Calculated properties

r2SCAN meta-GGA gives Zn2Ge2AsP3 [C2] (temperature: 600, carriers: electrons, doping: 19) a rate at which polar phonons scatter electrons in the pure crystal at 600 K of 19.6 per ps, an electrons' deformation potential of 3.7 eV, an electronic permittivity, as AMSET was given it of 11.2, a static permittivity, as AMSET was given it of 12.8, a polar phonon's effective energy of 42 meV and a longitudinal modulus, as AMSET was given it of 150 GPa. AMSET without the carriers' screening of phonons (r2SCAN's bands fitted to HSE06's, with spin-orbit coupling) predicts that Ga2InSb3 [Cc] has a rate at which polar phonons scatter electrons in the pure crystal at 600 K of 4.3 per ps and a share of polar phonons in the pure crystal's scattering of electrons at 600 K of 78 %. AMSET without the carriers' screening of phonons (r2SCAN's bands fitted to HSE06's, with spin-orbit coupling) predicts that SnGa4Sb2Te [I-4] (temperature: 600, bands: hse06, carriers: electrons, doping: 19) has a rate at which polar phonons scatter electrons in the pure crystal at 600 K of 11.4 per ps. AMSET without the carriers' screening of phonons (r2SCAN's bands fitted to HSE06's, with spin-orbit coupling) predicts that silicon ditelluride [C2/c] (temperature: 600, bands: hse06, carriers: electrons, doping: 19) has a rate at which polar phonons scatter electrons in the pure crystal at 600 K of 57.7 per ps and a Seebeck coefficient with 10¹⁹ electrons per cm³ at 600 K by AMSET of -297 μV/K. AMSET without the carriers' screening of phonons (r2SCAN's bands fitted to HSE06's, with spin-orbit coupling) gives MgAg2GeTe4 [I-4] (temperature: 600, bands: hse06, carriers: electrons, doping: 19) a rate at which polar phonons scatter electrons in the pure crystal at 600 K of 45.3 per ps and a Seebeck coefficient with 10¹⁹ electrons per cm³ at 600 K by AMSET of -317 μV/K.